First-principles data

TiIn3O6 (space group R3) was studied in RPBE (remark: doubtful: it includes the strain energy of another functional's geometry), where its energy of formation equals -1.72 eV per atom.
CuAu-ordered In0.5Ga0.5Sb (space group P-4m2) was studied in PBE+D3, where its theoretical band gap equals 0.00 eV. As measured, In0.5Ga0.5Sb (alloy, F-43m) has a band gap of 0.43 eV.